Calculated properties

Q: What does r2SCAN + a Boltzmann size-effect model give for MoCo2B4 [Immm] ((111) top surface, current along [1-10], single crystal with fully diffuse surfaces) (remark: not checked against measurements; its bulk resistivity comes from a calculation that missed its lab check)?
A: The square-wire resistivity at 295 K (5 nm wide) is 34.9 μΩ cm, the square-wire resistivity at 295 K (10 nm wide) is 22.2 μΩ cm and the square-wire resistivity at 295 K (20 nm wide) is 15.7 μΩ cm.

Q: What does r2SCAN + a Boltzmann size-effect model give for tetragonal molybdenum monoboride ((110)-oriented single crystal, current direction [1-10], completely diffuse boundary scattering at the surfaces) (remark: not checked against measurements; its bulk resistivity comes from a calculation that missed its lab check)?
A: The square-wire resistivity at 295 K (5 nm wide) is 26.1 μΩ cm, the square-wire resistivity at 295 K (10 nm wide) is 19.0 μΩ cm and the square-wire resistivity at 295 K (20 nm wide) is 15.4 μΩ cm.

Task: estimate the r2SCAN + a Boltzmann size-effect model result for CaNiIn4 [Cmcm] ((110) top surface, current along [001], single crystal with fully diffuse surfaces) (remark: not checked against measurements; its bulk resistivity comes from a calculation that missed its lab check).
Answer: square-wire resistivity at 295 K (5 nm wide) 48.0 μΩ cm, square-wire resistivity at 295 K (10 nm wide) 32.0 μΩ cm and square-wire resistivity at 295 K (20 nm wide) 23.4 μΩ cm

Task: estimate the r2SCAN + a Boltzmann size-effect model result for Pd2In [Pnma] ((010) top surface, current along [100], single crystal with fully diffuse surfaces) (remark: not checked against measurements; its bulk resistivity comes from a calculation that missed its lab check).
Answer: square-wire resistivity at 295 K (5 nm wide) 85.6 μΩ cm, square-wire resistivity at 295 K (10 nm wide) 54.4 μΩ cm and square-wire resistivity at 295 K (20 nm wide) 38.4 μΩ cm

Task: estimate the r2SCAN + a Boltzmann size-effect model result for Cu2Lu [Imma] (orientation-averaged, single crystal, diffuse surface scattering (p = 0)) (remark: not checked against measurements; its bulk resistivity comes from a calculation that missed its lab check).
Answer: square-wire resistivity at 295 K (5 nm wide) 47.2 μΩ cm, square-wire resistivity at 295 K (10 nm wide) 33.4 μΩ cm, square-wire resistivity at 295 K (20 nm wide) 26.5 μΩ cm and square-wire resistivity at 295 K (50 nm wide) 22.5 μΩ cm

Q: What does r2SCAN + a Boltzmann size-effect model give for CaAu2 [Imma] ((100) top surface, current along [010], single crystal with fully diffuse surfaces) (remark: not checked against measurements; its bulk resistivity comes from a calculation that missed its lab check)?
A: The square-wire resistivity at 295 K (5 nm wide) is 50.4 μΩ cm, the square-wire resistivity at 295 K (10 nm wide) is 34.0 μΩ cm and the square-wire resistivity at 295 K (20 nm wide) is 25.5 μΩ cm.

Task: estimate the r2SCAN + a Boltzmann size-effect model result for Nb3B4 [Immm] ((110) top surface, current along [1-10], single crystal with fully diffuse surfaces) (remark: not checked against measurements; its bulk resistivity comes from a calculation that missed its lab check).
Answer: square-wire resistivity at 295 K (5 nm wide) 24.4 μΩ cm, square-wire resistivity at 295 K (10 nm wide) 16.7 μΩ cm and square-wire resistivity at 295 K (20 nm wide) 12.8 μΩ cm